Computed values

At the PET-OMAD-S (machine-learned potential) level, AuZr3 [P4/mmm] shows a ΔH_f of -0.30 eV/atom. At the AM05 level, AuAg2RbSe2 [C2/m] shows a ΔH_f of -0.41 eV/atom. According to BEEF-vdW, Al3IrNb2 [P63/mmc] has a ΔH_f of -0.63 eV/atom. According to DFT-r2SCAN, Na9Ag3Sb4O16 [P2] has a ΔH_f of -1.55 eV/atom. At the SevenNet-l3i5 (machine-learned potential) level, CuAuPt4Co2 [P4mm] shows a ΔH_f of -0.07 eV/atom. According to DFT-HSE06, Hf2Ti3Ge4 [P21/c] (remark: doubtful: it includes the strain energy of another functional's geometry) has a ΔH_f of -0.84 eV/atom. At the DFT-PBEsol level, BiGaPt2Zr2 [I-42d] shows a ΔH_f of -0.88 eV/atom. At the DFT-HSE06 level, CaBiO3 [R-3] shows a ΔH_f of -1.82 eV/atom. At the MACE-MPA-0 (machine-learned potential) level, ZnAgPdBa [R3m] shows a ΔH_f of -0.40 eV/atom. According to MS0, W3SeS4Te [Cm] (remark: doubtful: it includes the strain energy of another functional's geometry) has a ΔH_f of -0.59 eV/atom. At the DFT-PBEsol level, Hg2Ba4AsP3 [Cm] shows a ΔH_f of -0.89 eV/atom. According to DFT-r2SCAN, Ni4Co3Fe2Mn [Pmm2] (remark: doubtful) has a ΔH_f of -0.02 eV/atom. At the DFT-PBEsol level, NiCu3PtNb [R3m] shows a ΔH_f of -0.23 eV/atom. At the DFT (LDA) level, AuCs2P [Cmcm] shows a ΔH_f of -0.52 eV/atom. At the TM level, ZrSc2Ba3O9 [P-3m1] (remark: doubtful: it includes the strain energy of another functional's geometry) shows a ΔH_f of -3.11 eV/atom. At the rVV10 level, Mo4NbSSe9 [Cm] shows a ΔH_f of -0.67 eV/atom. At the DFT-r2SCAN level, ScFrSe2 [P63/mmc] shows a ΔH_f of -1.80 eV/atom. According to PET-OMat-S (machine-learned potential), InPt2Sc2 [P4/mbm] has a ΔH_f of -1.05 eV/atom. At the DFT-PBEsol level, Ga2ScYO6 [P-3] shows a ΔH_f of -2.84 eV/atom. At the DFT-PBEsol level, PdPt2IrSi4 [Pm] shows a ΔH_f of -0.74 eV/atom. According to MACE-MPA-0 (machine-learned potential), yttrium sulfide [Pnma] has a ΔH_f of -2.08 eV/atom. As measured, Y2S3 (P21/m) has a formation enthalpy of -1180 kJ/mol, or -2.446 eV/atom (298 K). At the DFT-PBEsol level, FeMg2BaH8 [P-3m1] shows a ΔH_f of -0.45 eV/atom. At the DFT-r2SCAN level, AlCuPtZr [F-43m] shows a ΔH_f of -0.82 eV/atom. According to r²SCAN+rVV10, AuAgMg4Ba2Si2 [Amm2] (remark: doubtful: it includes the strain energy of another functional's geometry) has a ΔH_f of -0.43 eV/atom.